First-principles data

compound  space group  system  functional  surface energy γ [J/m²]
Sr₂AgO₄(001)  I4/mmm  18.7 Å thick  SevenNet-l3i5 (machine-learned potential)  0.55